DFT results

- amorphous In-Ga oxide (In:Ga = 3:1), O atom (bonded to 4 In; 2.82 Å from the defect) at an O vacancy (charge 0; the missing O was bonded to 2 In and 1 Ga; nearest metals In at 1.6 Å, Ga at 1.6 Å, In at 2.3 Å, In at 3.2 Å and Ga at 3.5 Å): LAK on r²SCAN geometries (remark: such values missed their lab check; a learned potential made the glass) ¹⁷O quadrupolar coupling constant C_Q -1.18 MHz
- the aqueous cleavage of the Si-O bond of Si(CF3)(OH)2-OSiH3 (a cluster model of a low-k film or a silane's monolayer) by acid hydrolysis with H3O⁺, 3 further explicit waters, etchant at 1 mol/L, an alternative to the lowest path found, associative path: ωB97M-V/C-PCM//B3LYP-D4 (remark: this method missed its lab check; probably too high, as the hydronium must stay beside the bond) Gibbs free energy of activation ΔG‡ at 25 °C for the greatest climb from the reactants or any previously reached minimum 88.6 kJ mol⁻¹
- bare C54-phase TiSi2(001), surface Si atom (bonded to Si and 4 Ti, and to Ga of the adsorbate; level with the adsorbate-free surface's top heavy atom) beside reacted GaCl3 (split into Ga (on Si) and 3 × Cl (on Ti)), at a coverage of 0.64/nm²: r²SCAN on r²SCAN+rVV10 geometries (remark: the thin slab distorts; the surface is metastable, as it has a lower form; other products may be lower) initial-state Bader charge of Si (no core hole) -0.62 e, final-state Bader charge of Si, including the core-hole charge -1.09 e
- an O vacancy with added N near the interface of HfO2/SiO2 on Si(001), 0.1 Å into the amorphous SiO2 from interface 1, the upper (001) face of Si against SiO2: HSE06 (remark: one site in one model; this method missed its lab check) trap energy ET − EV for the +1/0 transition, referenced to the Si valence band 0.36 eV, trap energy ET − EV for the 0/-1 transition, referenced to the Si valence band 0.36 eV
- H-Si(110) surface with each top Si atom singly terminated, etch step (*Si)(*SiH)2Si• + CH2F2(g) → (*Si)(*SiH)2SiF + CH2F(g) (the dangling bond taking F from CH2F2), periodic slab with a lateral area of 1.25 nm²: HSE06-D3(BJ)//r²SCAN+rVV10 (remark: not checked against measurements) energy change on adsorption of the intact reactant (negative if bound) -0.13 eV, ΣE(isolated products) − ΣE(isolated reactants) -0.47 eV, relative energy of the adsorbed product state (separated reactants = 0) -0.58 eV, E_des of the gaseous product 0.12 eV
- amorphous mixed oxide of indium, gallium and zinc in the atomic proportions 3:1:1, O atom (bonded to 3 In and 1 Zn; 3.04 Å from the defect) at interstitial H (charge -1; as a hydroxyl; nearest metals Zn at 2.3 Å, In at 2.5 Å, Zn at 2.5 Å, In at 2.7 Å and In at 3.0 Å): r2SCAN (remark: not checked against measurements; a learned potential made the glass; metals trap two of the electrons, and in HSE06 such forms are almost never as stable as charge +1; without the cell's charged background, about 0.2 eV higher per unit of positive charge; with the core hole its sign may differ) initial-state contribution to the O 1s binding energy shift from the average over O atoms in the defect-free film 0.23 eV, initial-state oxygen 1s core-electron binding energy minus that of the same atom without the defect 0.01 eV
- 4H-SiC, complex formed by a Si antisite on the C site and a Sc-for-Si substitution, 4H polytype, charge 0, spin 1/2, on the quasi-cubic site of C and the quasi-cubic site of Si, about C3v symmetry, nucleus: C with 3 Si at 1.82 to 1.86 Å and 1 Sc at 2.07 Å, 3.22 Å from the atom with the most spin, mean of 3 alike: r²SCAN on HSE06 geometries N↑ − N↓ in the atom's Voronoi cell 0.029 electrons
- reaction Rh(EtCp)(chd)* → Rh(chd)* + (EtCp)* on Rh(111) precovered with 1.3 (EtCp) per nm², 1.57 nm² cell, chd: 1,3-cyclohexadiene: rev-vdW-DF2 (remark: this method missed its lab check on clean surfaces' barriers; the path may rise further; any barrier to entering the layer is left out; only an estimate, as no saddle converged) transition-state level on the energy profile, with the gas-phase reactant as zero -0.68 eV
- Ir [Fm-3m], decohesion at a (111) layer of rhenium atoms substituting for iridium, rhenium sheet concentration 3.91/nm², equivalent to 1 in every 4 primitive planar cells, neutral supercell, split at an interlayer distance of 2.22 Å: RPBE on rescaled r²SCAN geometries (remark: the same calculation in r2SCAN missed its lab check) E_seg per Re atom (bulk → relaxed cleavage surface, negative values weaken cohesion) 0.43 eV, relative shift of the relaxed separation work from the pure-crystal value 6.4 %
- a-GaZnO (Ga:Zn = 5:1), 60 Ga atoms, quenched sample no. 3, free of defects: r2SCAN (remark: such values missed their lab check; a learned potential made the glass) mean absolute C_Q(⁷¹Ga) (all sites) 17.8 MHz, ⁷¹Ga QCC C_Q (mean magnitude over the 38 atoms with oxygen coordination number 4) 18.5 MHz, ⁷¹Ga QCC C_Q (mean magnitude over the 20 atoms with oxygen coordination number 5) 17.0 MHz
- cuprite Cu2O, H in an interstitial position, μ_tot(q = +1) = 0 μB, μ_tot(q = 0) = 1 μB, q = 0 in a metastable atomic configuration: r2SCAN (remark: this method missed its lab check) donor level (1+/0) above Ev 0.44 eV, donor ionization energy (1+/0) 0.35 eV
- Mo(110) (clean), band of the in-plane vibration of H bonded to three Mo (mixed with the up-and-down vibration of H bonded to three Mo; 2 modes per cell) at the reacting site after the step BH3 → BH2* + H*, lateral cell size 1.1 nm²: r²SCAN+rVV10 (remark: not checked against measurements; the product may have lower forms) out-of-plane IR intensity per cell 0.3 km/mol
- splitting of Co(CO)4* into Co(CO)3* and CO* on the silicon-terminated (111) face of CoSi2 already carrying 5.4 adsorbed cobalt atoms per square nanometer, simulation cell of 1.12 nm² in the surface plane: r²SCAN+rVV10//rev-vdW-DF2 (remark: the same calculation in rev-vdW-DF2 missed its lab check on clean surfaces' barriers; may include the slab's own magnetism; the program warned about an electronic state; no saddle, as the path falls straight to the products; the top lies below the separated reactants or products) energy of the highest point on the proposed path relative to the gas-phase reactant -3.36 eV
- Ge(111) capped by a monolayer of H, one on each topmost Ge, etch step (*Ge)GeHCl2 + H(g) → *Ge• + GeH2Cl2(g) (H• breaking the last Ge-Ge back bond), lateral cell area of 1.25 nm²: HSE06-D3(BJ)//r²SCAN+rVV10 (remark: not checked against measurements) reaction energy from the separated reactants to the separated products, at the best site found -0.55 eV
- Ga vacancy near the pseudomorphic Al0.25Ga0.75N/GaN(0001) interface, d = 1.0 Å from interface 1 into GaN, (0001) Ga-face of GaN abutting Al0.25Ga0.75N, NN: 4 N: HISS (remark: one site in one model; the defect moves or rebonds away from this site; a broken-symmetry spin state; the same calculation in HSE06 missed its lab check) U_eff (q = +2) -1.15 eV, U_eff (q = +1) 1.08 eV
- bare monoclinic ZrO2(-111), reaction TiCl3* → TiCl2* + Cl* (further dissociation; following TiCl4 → TiCl3* + Cl*; the grafted Ti is bonded to two O of the surface), 1.33 nm² cell: r²SCAN+rVV10 Bader charge of the reacting O atom at the transition state -1.32 e, Bader charge of the reacting Zr atom at the transition state 2.65 e, Bader charge of the reacting Ti atom at the transition state 2.15 e, Bader charge of the reacting Cl atom at the transition state -0.70 e
- polar orthorhombic (Pca21) HfO2 with Gd on 6.25% of the cation sites and compensating vacancies on 1.56% of the O sites, (111) film at 0% biaxial strain, one quasi-random Hf30Gd2O63 cell, uniform polarization reversal through the tetragonal structure: r²SCAN+rVV10 (remark: not checked against measurements; the tetragonal structure is distorted) energy barrier to polarisation reversal, ΔEb 59.3 meV per formula unit, energy of the switched state relative to the initial state, with the dopant sites unchanged 24.0 meV per formula unit, switched charge density along c divided by two (Ps) 49.1 μC cm⁻², spontaneous polarization along the film normal 28.6 μC cm⁻²
- amorphous La2O3, reaction La-O + H2 → La-H + H-O of one molecule with one La-O bond, at one 2.31 Å bond picked as typical, with the attacked La bonded to 5 O, and the leaving O to 4 La at angles of 98°, 103° and 124° to the bond: transition-state theory on r²SCAN+rVV10 (remark: not checked against measurements; a learned potential made the glass; other bonds change too; may be several orders of magnitude too high; the search is unsure in glasses with a metal; the attacked bond doesn't fully break; no tunnelling or back reaction) log₁₀ k (k in s⁻¹, from the reactant complex, 25 °C) 10.0, log10(r/s⁻¹) for the per-bond rate r at 25 °C and an equilibrium gas pressure of 1 bar -7.9
- pristine (-111) facet of m-HfO2, Si atom (in C4H13N2Si; bonded to H and 2 N, and to O of the surface) of the adsorbed product of the step SiH(NMe2)3 → SiH(NMe2)2* + NMe2*, at a coverage of 0.76/nm²: PBEsol ΔSCF on r²SCAN+rVV10 geometries (remark: its lab check passed, but had no case like this; the product may have lower forms) Si 2p3/2 BE (vs. E_vac of the adsorbate-free surface, one-point calibration to experiment) 107.40 eV
- amorphous SiO2 with 4.1 OH/nm², gain peak (mostly the symmetric C-H stretch of CH3 bonded to O) in the infrared difference spectrum (after less before, reacting groups only, field normal to the surface, 20 cm-1 line width) of the step O-H* + Si(nPr)(OMe)3 → O-Si(OMe)3* + C3H8, lateral cell size 1.5 nm²: r²SCAN+rVV10 (remark: not checked against measurements; one small patch, and a learned potential made the glass; the product may have lower forms) height-matched single-line IR intensity gained per simulation cell 17 km/mol
- CdTe, Ta-for-Cd substitution, overall spin moment 0 μB when the defect charge is +3, 1 μB when it is +2: HISS (remark: such barriers missed their lab check, and real ones can be far lower) classical electron-capture energy barrier from the crossing of the configuration-coordinate curves, initial charge +3 1.23 eV, nonradiative electron capture barrier in the Marcus approximation, charge state +3 before capture 1.34 eV, classical barrier to hole trapping by the defect in charge state +2, from configuration-coordinate curves 0.02 eV, Marcus hole-capture barrier, q = +2 0.02 eV
- ZrSiO4 [I41/amd], missing O atom, overall spin moment 1 μB when the defect charge is +1, 0 μB when it is 0: DD-r²SCAN (remark: one charge is never the lowest (negative U); such barriers missed their lab check, and real ones can be far lower) classical electron-capture energy barrier from the crossing of the configuration-coordinate curves, initial charge +1 1.33 eV, nonradiative electron capture barrier in the Marcus approximation, charge state +1 before capture 1.02 eV, classical barrier to hole trapping by the defect in charge state 0, from configuration-coordinate curves 1.11 eV, Marcus hole-capture barrier, q = 0 1.02 eV
- first intermediate in the aqueous cleavage of the Ge-N bond of GeF3-NHGe(OH)3 (a cluster model of the oxidised surface of a nitride of Ge) by OH⁻, 3 further explicit waters, etchant at 1 mol/L, associative path; at this point: adduct: B3LYP-D4/C-PCM distance between the central Ge and the leaving N 1.806 Å, new Ge–O bond length 1.956 Å, entering group–reaction centre–leaving group bond angle 97 degrees
- reaction Sc(Me-amd)Cp2* → Sc(cyclo[CCHCHCHCH])(Me-amd)(Cp)* + H* on Al/Sc-terminated Al3Sc(111) precovered with 2.5 CH3CH(CH2)CH3 per nm², 2.03 nm² cell, Me-amd: N,N'-dimethylacetamidinate: RPBE//rev-vdW-DF2 (remark: the reactant is unbound in this method, so this means little) activation energy from the adsorbed reactant 2.00 eV